Computed values

At the r2SCAN meta-GGA level, a (110)-oriented surface of Zr2Hf3N4 [C2/m] (9.0 Å film) shows a calculated band gap of 0.00 eV.